Task: estimate the r2SCAN result for CaSrBa2 (Pmmm).
Answer: colour CIELAB (L*) 80, colour CIELAB (a*) -2, colour CIELAB (b*) 6 and colour CIELAB (C*) 6

Q: What does r2SCAN give for Sr3Ni2Zn4 (C2/m)?
A: The colour CIELAB (L*) is 82, the colour CIELAB (a*) is 0.00, the colour CIELAB (b*) is 2 and the colour CIELAB (C*) is 2.

Q: What does r2SCAN+rVV10 give for ZnSiP (Cm)?
A: The colour CIELAB (L*) is 67, the colour CIELAB (a*) is 1, the colour CIELAB (b*) is -5 and the colour CIELAB (C*) is 5.

Q: What does r2SCAN+rVV10 give for Y4GeTe3 (Cmmm)?
A: The colour CIELAB (L*) is 62, the colour CIELAB (a*) is -3, the colour CIELAB (b*) is 5 and the colour CIELAB (C*) is 6.

Task: estimate the r2SCAN result for Nb2Pd4Au3 (C2/m).
Answer: colour CIELAB (L*) 78, colour CIELAB (a*) 1, colour CIELAB (b*) -1 and colour CIELAB (C*) 1

Task: estimate the r2SCAN+rVV10 result for Bi2La4AsS (Imma).
Answer: colour CIELAB (L*) 64, colour CIELAB (a*) -2, colour CIELAB (b*) -4 and colour CIELAB (C*) 5

Task: estimate the r2SCAN result for NiMg8Li2 (C2/m).
Answer: colour CIELAB (L*) 91, colour CIELAB (a*) -1, colour CIELAB (b*) 0.00 and colour CIELAB (C*) 1

Q: What does r2SCAN give for Al2W3V3 (R32)?
A: The colour CIELAB (L*) is 81, the colour CIELAB (a*) is 0.00, the colour CIELAB (b*) is 1 and the colour CIELAB (C*) is 1.